Calculated properties

At the DFT (PBEsol) level, a (11$\bar{2}$0)-oriented TiTa$_{2}$Mo$_{6}$ surface (P$\bar{3}$1m) (slab thickness = 7.7 Å) shows a density of states within about 0.2 eV of the Fermi energy of 0.909 states/eV per atom.